How well do first-principles methods describe GdFe2Ge2 (I4/mmm)?

Lattice constant a
- calculated, GGA-PBE: 4.023 Å
- calculated, GGA-PBEsol: 3.985 Å
- expt.: 3.989 Å (ThCr2Si2 type, powder, X-ray diffraction)
- expt.: 3.986 Å (ThCr2Si2 type, powder, X-ray diffraction)

Lattice constant c
- calculated, GGA-PBEsol: 9.86 Å
- calculated, GGA-PBE: 10.1 Å
- expt.: 10.478 Å (ThCr2Si2 type, powder, X-ray diffraction)